Calculated properties

Within LDA, beta-SnS in Cmcm is found to have a median optical transition energy of 2.406 eV. Within r²SCAN, 2H-SrNiO3 is found to have a median optical transition energy of 3.472 eV. SbGaO2Se in P4mm (-1.5% biaxial strain in the (001) plane) was studied in r²SCAN, where its median optical transition energy equals 4.928 eV. Within HSE06+BSE, B1 Br1 H5 P1 in Cmc21 is found to have a median optical transition energy of 7.691 eV. FrKAlAgCl6 in F-43m was studied in GGA-PBEsol, where its median optical transition energy equals 9.007 eV, its ν (Hill average) equals 0.347, its longitudinal wave speed cL in a polycrystal equals 3.527 km s⁻¹, its vt (polycrystal) equals 1.706 km s⁻¹ and its Debye characteristic temperature from elastic data equals 194.3 K. Within mBJ, Cl1 Cs1 F6 in R-3m is found to have a median optical transition energy of 8.246 eV. Within r²SCAN, Al6 As5 P1 in R3 (in the Ga6PAs5 lattice) is found to have a median optical transition energy of 4.973 eV. I1 Ni1 O6 Rb1 in P312 (external pressure of 6 GPa) was studied in GGA-PBEsol (remark: doubtful: two programs disagree under PBEsol), where its median optical transition energy equals 3.771 eV.